DFT results

Task: estimate the PBEsol on r²SCAN geometries result for K incorporated on the Ti sublattice in TiSi2 (Cmcm, orthorhombic) (remark: not checked against measurements).
Answer: solution energy (against bulk K and bulk Ti) 6.06 eV

Task: estimate the RPBE on r²SCAN geometries result for Sb on O's site in IrO2 (P42/mnm) (remark: not checked against measurements).
Answer: solution energy (against bulk Sb and O2) 6.58 eV

Q: What does RPBE on r²SCAN geometries give for an antimony atom occupying a scandium lattice site (SbSc) in ScAl (Pm-3m, no. 221) (remark: not checked against measurements; may not be converged with the cell's size)?
A: The solution energy (against bulk Sb and bulk Sc) is 1.77 eV.

Task: estimate the DFT (r2SCAN) result for an interstitial oxygen atom (O_i) in Ta5N6 (P63/mcm, no. 193) (most stable site, O next to 3 Ta and 4 N, O taken from H2O with release of H2) (remark: not checked against measurements; the real crystal is probably full of vacancies, unlike this ideal one).
Answer: solution energy (without zero-point energy) 3.16 eV and solution energy (with zero-point energy) 2.97 eV

Task: estimate the RPBE on rescaled r²SCAN geometries result for B trapped at a vacancy of C in ZrC (Fm-3m) (B next to 6 Zr, including the vacancy's formation, B taken from B2H6 with release of H2, removed C referred to the pure element) (remark: not checked against measurements).
Answer: solution energy (without zero-point energy) 1.21 eV and solution energy (with zero-point energy from r2SCAN) 0.88 eV

Task: estimate the HSE06 on r²SCAN geometries result for one extra Mo atom in a BPSG network with three B and two P to every 14 Si (charge +3, Fermi level at mid-gap, mean over cells' lowest sites) (remark: not checked against measurements; the glass is a bond-switching model).
Answer: solution energy (against a free Mo atom) 0.52 eV

Q: What does r²SCAN on r²SCAN+rVV10 geometries give for one NO molecule in porous organosilicate glass (SiCOH) with a CH3:Si ratio of 2:3 (Si27C18O45H54 model) (at one cell's lowest site, centred 2.9 Å from the nearest atom of the undisturbed glass, closest contact O to H 2.90 Å) (remark: not checked against measurements; the glass is a bond-switching model; the search can miss sites where the gas takes an electron or reacts)?
A: The solution energy (from the free gas, negative if bound) is -0.10 eV.

Q: What does DFT (r2SCAN) give for an indium atom occupying a tungsten lattice site (InW) in W2C (ditungsten carbide) (P-31m, no. 162) (rich limits set by the pure elements or spontaneous vacancies, ignoring other compounds) (remark: not checked against measurements)?
A: The solution energy (W-rich, In from bulk In) is 2.65 eV and the solution energy (C-rich, In from bulk In) is 2.61 eV.

Q: What does RPBE on r²SCAN geometries give for Pt on C's site in Ti2CN (I41/amd) (an ordered alloy) (remark: not checked against measurements)?
A: The solution energy (against bulk Pt and diamond) is 4.68 eV.

Task: estimate the RPBE on r²SCAN geometries result for Ti on Hf's site in HfC (Fm-3m) (rich limits set by the pure elements or spontaneous vacancies, ignoring other compounds) (remark: not checked against measurements).
Answer: solution energy (Hf-rich, Ti from bulk Ti) -0.26 eV and solution energy (C-rich, Ti from bulk Ti) -1.38 eV

Task: estimate the PBEsol on r²SCAN geometries result for Ta on V's site in VN (P-6m2) (rich limits set by the pure elements or spontaneous vacancies, ignoring other compounds) (remark: not checked against measurements).
Answer: solution energy (V-rich, Ta from bulk Ta) 0.58 eV and solution energy (N-rich, Ta from bulk Ta) -2.18 eV

Q: What does r²SCAN on r²SCAN+rVV10 geometries give for one Kr atom in vitreous Sc2O3 (at one cell's lowest site, centred 1.01 Å from the nearest atom of the undisturbed glass, closest contact Kr to Sc 2.71 Å) (remark: not checked against measurements; a learned potential made the glass; bonds of the glass change)?
A: The solution energy (from the free gas, negative if bound) is 3.37 eV.